First-principles data

| crystal | case | theory | remark | energy barrier for polarization reversal [meV per formula unit] | energy offset of the reversed-polarization state from the starting state, without dopant migration [meV per formula unit] | Ps along c (ΔP/2) [μC cm⁻²] |
|---|---|---|---|---|---|---|
| polar orthorhombic (Pca21) Hf0.5Zr0.5O2 with Gd on 6.25% of the cation sites and F on 3.12% of the anion sites | stress-free, one quasi-random Hf15Zr15Gd2O62F2 cell, uniform polarization reversal with oxygen crossing the cation planes, through Pbcm | DFT-LDA | not checked against measurements | 138.4 | 0.9 | 64.8 |